Calculated properties

r2SCAN+rVV10 shifted to the HSE06 gap predicts that monoclinic IrO9Se3 (Cc, #9) has a calculated onset energy in excess of the band gap Eg of 0.09 eV, a direct-transition absorption onset at α = 10 × 10⁴ cm⁻¹ of 1.07 eV, an optical absorption coefficient for vertical transitions at a wavelength of 589 nm of 14 per μm and an ideal solar cell efficiency for a 0.5 μm thick absorber with direct absorption only of 28.6 %.